NaMg(HCO2)3 [P2_13, #198]; r²SCAN; density: 1.66 g/cm³; energy above competing phases: 111 meV/atom; cohesive energy: 4.97 eV/atom
NaZnP [P4/nmm]; r²SCAN; density: 3.54 g/cm³; energy above competing phases: 22 meV/atom